| compound | space group | case | method | remark | result |
|---|---|---|---|---|---|
| Au2MgS2Se2Si | C2 | - | MS0 | - | me* 0.61 m_0 |
| monoclinic O2Zr | P21/c | under +4.5% shear between [010] and [100] | PBEsol | doubtful | me* 1.47 m_0 |
| TiPd2NiGe2 | P-4m2 | on the lattice of ZrPd2NiGe2 | r2SCAN | - | mean distance to the closest neighbouring atom 2.702 Å; ⟨d⟩ from the Ti site to its 12 NNs 2.744 Å |
| Ru2CoAl4 intermetallic | P4/mmm | - | rev-vdW-DF2 | - | calculated energy gap 0.0 eV |